DFT results

HSE predicts that the Ca_Ga-F_N complex in gallium nitride (charge 0, spin 1/2, about C1 symmetry, nucleus: N with 4 Ga at 1.93 to 1.96 Å, 1.96 Å from the atom with the most spin, the lower in isotropic coupling's size of 2 such) (remark: this charge is never the stable one) has a principal ¹⁴N hyperfine value (smallest in size) of 33.0 MHz, a principal ¹⁴N hyperfine value (middle in size) of 33.1 MHz, a principal ¹⁴N hyperfine value (largest in size) of 44.4 MHz and a core-polarization part of the isotropic ¹⁴N hyperfine coupling of -3.20 MHz.
HSE predicts that Sr on Al's site in wurtzite AlN (P63mc) (charge +1, spin 1, about Cs symmetry, nucleus: N with 3 Al at 1.90 to 1.94 Å and 1 Sr at 2.30 Å, with the most spin, mean of 2 alike) has a principal ¹⁴N hyperfine value (smallest in size) of -5.69 MHz, a principal ¹⁴N hyperfine value (middle in size) of -5.94 MHz, a principal ¹⁴N hyperfine value (largest in size) of 48.7 MHz and a core-polarization part of the isotropic ¹⁴N hyperfine coupling of -18.2 MHz.